Simulation summary

[r²SCAN+rVV10] clean m-ZrO2(-111), surface Zr atom (bonded to 6 O, and to I of the adsorbate; 1.4 Å below the adsorbate-free surface's top heavy atom; one of 4 alike) beside reacted TiI4 (split into I3Ti (on O and Zr) and I (on Zr)), coverage 0.75 × 10¹⁴ cm⁻² (remark: other products may be lower): length of the shortest zirconium–oxygen bond = 2.02 angstrom, largest bond length d(Zr–O) = 2.24 angstrom, surface–adsorbate Zr–I bond length = 3.19 angstrom